1T-hafnium disulphide, interstitial Ta
functional: HSE06
remark: a lower state may be missing; a less sure level; unreliable, as a larger cell changes the relaxation energy greatly; this method missed its lab check on levels
Franck-Condon shift dFC for capture of a hole by a center of charge +2: 0.34 eV

surface reaction CHOH_ads → HCO_ads + H_ads on IrAl(110), Al/Ir termination
functional: r2SCAN+rVV10//rev-vdW-DF2
remark: the same calculation in rev-vdW-DF2 missed its lab check
energy barrier for the surface reaction from the adsorbed initial state: 0.46 eV